DFT results

| Formula | Case | Theory | Remark | Etch product desorption energy [eV] |
|---|---|---|---|---|
| uncovered amorphous HfO2 surface | reaction Hf(CH3COO)4* + 4 H* (on O) → Hf vacancy holding 4 H + Hf(CH3COO)4(g) at a top Hf atom (originally bonded to 5 O), A = 1.19 nm² per surface cell | ωB97M-V//r2SCAN+rVV10 | not checked against measurements; a state may be metastable; crowded by its periodic images; one patch of a glass that a learned potential made | 3.77 |
| fluorinated β-phase Ga2O3(010) with 11.6 F per square nanometre | reaction Ga(tfac)2* + F* → Ga vacancy + GaF(tfac)2(g) (tfac = trifluoroacetylacetonate) at a top Ga atom (originally bonded to 3 F and 2 O), A = 1.37 nm² per surface cell | r2SCAN+rVV10 | not checked against measurements; a state may be metastable; the surface is metastable, as it has a lower form | 4.59 |
| bare bixbyite In2O3(111) surface | reaction InCl3(THF)* + 3 H* (on O) → In vacancy holding 3 H + InCl3(THF)(g) at a top In atom (originally bonded to 5 O), A = 1.78 nm² per surface cell | r2SCAN+rVV10 | not checked against measurements; a state may be metastable; the last uptake includes an O atom's return to its site | 2.82 |
| 5-fold site of α-AlF3(01-12) | reaction Al(acnac)* + 2 F* → Al vacancy + AlF2(acnac)(g) (acnac = 4-iminopent-2-en-2-olate) at a top Al atom (originally bonded to 5 F), A = 1.92 nm² per surface cell | rev-vdW-DF2//r2SCAN+rVV10 | not checked against measurements | 4.68 |